Simulation summary

When Th3Si2 (P4/mbm) (on the lattice of Th3Ge2) is calculated with DFT (r2SCAN), the average DOS within approximately ±0.2 eV of the Fermi level is 0.806 states/eV per atom.
We ran DFT (LDA) on EuCd2P2 (P-3m1, trigonal) (at 6 GPa) (remark: doubtful) and found that its average DOS within approximately ±0.2 eV of the Fermi level is 0.208 states/eV per atom and its spin polarisation near the Fermi level is 85.20 %.
We ran DFT (LDA) on a 2D form of HfSnSe4 and found that its average DOS within approximately ±0.2 eV of the Fermi level is 0.196 states/eV per atom.
When Nb2CSi (R-3m, rhombohedral) is calculated with DFT-PBEsol, the average DOS within approximately ±0.2 eV of the Fermi level is 0.636 states/eV per atom and the mean carrier speed at the Fermi energy is 4.452 10⁵ m/s.